monoclinic ZrO2 (P21/c), In on Zr's site, charge 0, spin 1/2, about C1 symmetry, nucleus: Zr with 7 O at 2.06 to 2.28 Å, 2.13 Å from the atom with the most spin; HSE06 hybrid DFT (remark: a lower, rearranged state exists; the isotropic part lacks core polarization); Zr-91 spin-dipolar hyperfine constant A$_{dip}$ (A∥ = A$_{iso}$ + 2A_dip) 0.49 MHz